Formula  Symmetry  System  Method  Result
GaBNSb  P3m1, no. 156  neutral Ga on the Sb site, 36 atoms/cell  DFT-PBEsol  mean density of states in a window of roughly ±0.4 eV centred on EF 0.126 states/eV per atom
MnSb  P6₃/mmc, no. 194  (112̄0) surface, 8.0 Å thin film  WC  mean density of states in a window of roughly ±0.4 eV centred on EF 0.774 states/eV per atom; spin polarization near EF -21.50 %; highest spin magnetic moment among all atomic sites 3.415 Bohr magnetons